{"formula": "monoclinic HfO2", "sg": "P21/c", "case": "Sc on Hf's site next to Zr on Hf's site, charge +1, spin 1, about C1 symmetry, nucleus: O with 1 Sc at 2.16 Å and 2 Hf at 2.16 to 2.23 Å, with the most spin", "xc": "r²SCAN on HSE06 geometries", "¹⁷O C_Q [MHz]": -12.4, "∫(ρ↑ − ρ↓) dV over the atom's Voronoi cell [electrons]": 0.706}
{"formula": "zircon-type HfSiO₄", "case": "cobalt at the hafnium position (Co_Hf), charge -2, spin 3/2, about Cs symmetry, nucleus: O with 1 Si at 1.61 Å, 1 Hf at 2.16 Å and 1 Co at 2.19 Å, 2.19 Å from the atom with the most spin", "xc": "PBEsol on HSE06 geometries", "remark": "the sign means little, as η is near 1", "¹⁷O C_Q [MHz]": 2.64}
{"formula": "zircon (ZrSiO₄)", "case": "nitrogen-nitrogen pair (N_O–N_O), charge -1, spin 1/2, about C1 symmetry, nucleus: O with 1 Si at 1.63 Å and 2 Zr at 2.13 to 2.26 Å, 2.81 Å from the atom with the most spin", "xc": "DD-PBE0 on HSE06 geometries", "remark": "this charge is never the stable one; the sign means little, as η is near 1", "¹⁷O C_Q [MHz]": -2.68}
{"formula": "HfZrO₄", "sg": "Pc, #7", "case": "tantalum-scandium pair (Ta_Hf–Sc_Hf), polar orthorhombic phase, Hf and Zr in alternate (001) planes, charge -1, spin 1/2, about C1 symmetry, nucleus: O with 1 Ta at 2.05 Å, 2 Zr at 2.10 to 2.20 Å and 1 Sc at 2.39 Å, 2.05 Å from the atom with the most spin", "xc": "r²SCAN on HSE06 geometries", "¹⁷O C_Q [MHz]": -1.36, "∫(ρ↑ − ρ↓) dV over the atom's Voronoi cell [electrons]": 0.022}
{"formula": "m-ZrO₂", "case": "gallium at the zirconium position (Ga_Zr), charge 0, spin 1/2, about C1 symmetry, nucleus: O with 3 Zr at 2.05 to 2.20 Å, 2.73 Å from the atom with the most spin", "xc": "HSE06", "remark": "a lower, rearranged state exists; the sign means little, as η is near 1", "¹⁷O C_Q [MHz]": -1.18, "asymmetry parameter η": 0.98}
{"formula": "α-Al₂O₃", "case": "fluorine-fluorine pair (F_O–F_O), charge +1, spin 1/2, about C2 symmetry, nucleus: O with 4 Al at 1.80 to 1.99 Å, 1.8 Å from the atom with the most spin, mean of 2 alike, the higher in isotropic coupling's size of 2 such", "xc": "r²SCAN on HSE06 geometries", "remark": "this charge is never the stable one", "¹⁷O C_Q [MHz]": 2.53, "∫(ρ↑ − ρ↓) dV over the atom's Voronoi cell [electrons]": 0.005}
{"formula": "hexagonal La₂O₃", "sg": "P3̄m1, #164", "case": "carbon at the oxygen position (C_O), charge 0, spin 1, on the O site with 6 La at a mean 2.73 Å, about C2h symmetry, nucleus: O with 4 La at 2.34 to 2.44 Å, 5.07 Å from the atom with the most spin, mean of 4 alike", "xc": "r²SCAN on HSE06 geometries", "¹⁷O C_Q [MHz]": -0.44, "∫(ρ↑ − ρ↓) dV over the atom's Voronoi cell [electrons]": 0.010}
{"formula": "β-Ga₂O₃", "sg": "C2/m, #12", "case": "lithium-iron pair (Li_Ga–Fe_Ga), charge -1, spin 2, on the Ga site with 4 O at a mean 1.84 Å and the Ga site with 6 O at a mean 2.00 Å, about C1 symmetry, nucleus: O with 2 Ga at 1.84 to 1.85 Å and 1 Fe at 1.93 Å, 1.93 Å from the atom with the most spin", "xc": "r²SCAN on HSE06 geometries", "¹⁷O C_Q [MHz]": 6.29, "∫(ρ↑ − ρ↓) dV over the atom's Voronoi cell [electrons]": 0.092}
{"formula": "ZnO", "case": "tin-silver pair (Sn_Zn–Ag_Zn), charge +2, spin 1/2, about C1 symmetry, nucleus: O with 3 Zn at 1.98 Å and 1 Ag at 2.15 Å, 2.15 Å from the atom with the most spin", "xc": "r²SCAN on HSE06 geometries", "¹⁷O C_Q [MHz]": -3.35, "∫(ρ↑ − ρ↓) dV over the atom's Voronoi cell [electrons]": 0.205}
{"formula": "alpha-quartz GeO₂", "sg": "P3₁21, #152", "case": "yttrium at the germanium position (Y_Ge), charge +2, spin 3/2, about C1 symmetry, nucleus: O with 1 Ge at 1.83 Å and 1 Y at 2.27 Å, 2.92 Å from the atom with the most spin", "xc": "r²SCAN on HSE06 geometries", "remark": "a lower, rearranged state exists; a state with opposed spins is lower; the ground state is unsure", "¹⁷O C_Q [MHz]": -12.6, "∫(ρ↑ − ρ↓) dV over the atom's Voronoi cell [electrons]": 0.795}
{"formula": "cubic Y₂O₃", "case": "tin at the yttrium position (Sn_Y), charge -2, spin 1/2, on the Y site with 6 O at a mean 2.28 Å, about C3 symmetry, nucleus: O with 4 Y at 2.26 to 2.32 Å, 4.64 Å from the atom with the most spin, mean of 3 alike", "xc": "r²SCAN on HSE06 geometries", "remark": "this charge is never the stable one", "¹⁷O C_Q [MHz]": -0.88, "∫(ρ↑ − ρ↓) dV over the atom's Voronoi cell [electrons]": 0.002}